DFT results

Ge, pair made of a substitutional sulfur atom and a substitutional gallium atom, at the measured lattice, charge 0, spin 1/2, about C3v symmetry, nucleus: S with 3 Ge at 2.48 to 2.49 Å and 1 Ga at 2.52 Å, part of the defect, 2.48 Å from the atom with the most spin by hybrid DFT (HSE06) (remark: the cell is far too small for this state; sensitive to the k-mesh; the isotropic part lacks core polarization) → isotropic ³³S hyperfine constant 262 MHz, b(³³S) [A∥ = a + 2b] 4.86 MHz